Computed values

At the a collision-limit estimate on r2SCAN-D4//PBE0-D3(BJ) level, the gas-phase reaction SnMe3(CF3) → SnMe2(CF3) + Me (remark: not checked against measurements) shows an upper bound on log10(k∞/s⁻¹) at 200 °C of -10.6, an upper bound on log10(k∞/s⁻¹) at 300 °C of -5.5 and an upper bound on log10(k∞/s⁻¹) at 400 °C of -1.9.

At the r2SCAN+rVV10 level, the reaction Hf(MeCp)2Me2 → C14H19Hf* + H* (by C-H scission; Hf(MeCp)2Me2 = dimethylbis(methylcyclopentadienyl)hafnium) on bare Pt(111) (1.07 nm² cell) (remark: this method missed its lab check on barriers; a lower path may exist; a lower, reacted state exists; its electronic state is in doubt) shows an activation energy E_a referenced to the adsorbed state of 0.35 eV.

At the r2SCAN+rVV10 level, S atom adsorbed on the clean Co(0001) surface (coverage 1.19 per nm²) (remark: this method missed its lab check) shows a binding energy to the surface (negative if bound) of -5.28 eV.

According to RPBE//r2SCAN+rVV10, hydroxylated wurtzite ZnO(0001), with 5.6 bridging OH per nm², after replacing 0.9 OH per nm² by Br (1.08 nm² cell) (remark: a rebuilt layer, which a real surface needn't reach; the polar slab has an unscreened field) has a ΔE_vac vs. the unmodified surface (referenced to the potential deep in the slab) of 0.77 eV.